r²SCAN predicts that monoclinic Fe3NiPt2 (space group C2/m, #12) has a magnetic moment per atom of 1.7 μB per atom. HSE06 gives Sc2RuGe (space group P4/mmm) a theoretical bandgap of 0.0 eV. r²SCAN predicts that tetragonal Sc4Pd3Cu (space group P4/mmm, #123) has a shortest Sc–Cu distance of 2.82 angstrom and a shortest Sc–Pd distance of 2.83 angstrom. r²SCAN gives orthorhombic AgSc6S4 (space group Cmcm, #63) an interband contribution to ε2 at 0.5 eV of 63, an interband contribution to ε2 at 0.75 eV of 35, an interband contribution to ε2 at 1 eV of 28, an interband contribution to ε2 at 1.25 eV of 27, an interband contribution to ε2 at 1.5 eV of 17 and an interband contribution to ε2 at 2 eV of 10. r2SCAN+rVV10 gives orthorhombic Tl3Ca2Cl7 (space group Cmmm, #65) an energy offset between the first and second valence bands of 0.02 eV. HSE06 gives monoclinic RhF5 (space group C2/c, #15) a theoretical bandgap of 1.7 eV. HSE06 predicts that monoclinic Fe2(SO4)3 has a theoretical bandgap of 3.7 eV. HSE06 predicts that monoclinic NH4SbF6 (space group C2/c, #15) has a theoretical bandgap of 7.7 eV. r²SCAN gives tetragonal Ni3Cu (space group I4/mmm, #139) a magnetic moment per atom of 0.4 μB per atom. r²SCAN gives orthorhombic Hf3Ti2Al (space group Cmmm, #65) a resistivity–mean free path product along the worst axis of 39.0 ×10⁻¹⁶ Ω m². r²SCAN gives hexagonal TiTaAlN (space group P-6m2, #187) an elastic constant C11 of 332 GPa, an elastic constant C12 of 141 GPa, an elastic constant C13 of 117 GPa, an elastic constant C33 of 350 GPa and an elastic constant C44 of 144 GPa. r2SCAN+rVV10 gives tetragonal CsMnSb (space group P4/nmm, #129) a ratio of bulk modulus to shear modulus of 1.59, a longitudinal speed of sound of 2.82 km/s, a transverse wave speed cT of 1.65 km/s, an average sound speed v_avg of 1.83 km/s, a Debye temp. of 170 K and a minimum lattice thermal conductivity κ_min of 0.33 W/mK.